compound  system  functional  remark  electronic energy of the singlet relative to the triplet [eV]
gaseous TaEt  name: ethyltantalum  ωB97M-V//ωB97X-D3(BJ)  the singlet is spin-contaminated, so the true gap is probably about twice this  0.32
gaseous NiCl2(NHMe2)  name: dichloro(dimethylamine)nickel  PBE0-D3(BJ)//ωB97X-D3(BJ)  the singlet is spin-contaminated, so the true gap may differ much  0.40
gaseous Re(OH)2⁺  triplet, cation of: dihydroxorhenium  ωB97M-V//ωB97X-D3(BJ)  the singlet is spin-contaminated, so the true gap is probably about twice this; a ground state's spin is unsure  0.22
gaseous TiCl(OH)2⁻  triplet, anion of: chlorodihydroxotitanium  r2SCAN-D4//ωB97X-D3(BJ)  the singlet is spin-contaminated, so the true gap may differ much; a ground state's spin is unsure  0.03